Within PBEsol ΔSCF on r2SCAN+rVV10 geometries, a Cl atom (in Cl3Hf; bonded to Hf; Cl-Hf 2.29 Å) of the adsorbed product of the step HfCl4 → HfCl3* + Cl* on bare InAs(110) (coverage 0.64 per nm²) (remark: not checked against measurements; the product may have lower forms) is found to have a Cl 2p3/2 core-electron binding energy shift (ΔCEBE) relative to Cl bound to Hf in an isolated HfCl4 molecule of -1.67 eV.
A Cl atom (bonded to B, and to Hf of the surface; Cl-B 1.97 Å, Cl-surface Hf 2.62 Å) of intact adsorbed BCl3 on amorphous HfO2 with 6.7 F per nm² (coverage 0.84 per nm²) was studied in PBEsol ΔSCF on r2SCAN+rVV10 geometries (remark: not checked against measurements; one small patch, and a learned potential made the glass; the surface is metastable, as it has a lower form), where its Cl 2p3/2 core-electron binding energy shift (ΔCEBE) relative to Cl bound to B in an isolated BCl3 molecule equals -1.78 eV.
A Cl atom (bonded to 3 Ir of the surface; one of 2 alike) of the adsorbed product of the step WCl4* → WCl3* + Cl* (earlier: WCl5 dissociates at its bond to Cl) on Ir(111) (clean surface) (adsorbate coverage of 0.98 per nm²) was studied in r2SCAN ΔSCF on r2SCAN+rVV10 geometries (remark: not checked against measurements; the product may have lower forms), where its BE(Cl 2p3/2) + Φ(adsorbate-free surface) − BE(Cl 2p3/2, Cl bonded to H in HCl gas) equals -3.24 eV, its Cl 2p3/2 BE shift, initial-state part (adsorbate-free surface WF added, reference: Cl bonded to H in gas-phase HCl) equals 1.55 eV and its Cl 2p3/2 BE shift due to final-state effects, referenced to Cl bound to H in HCl vapor (WF of the adsorbate-free surface added to the BE) equals -4.79 eV.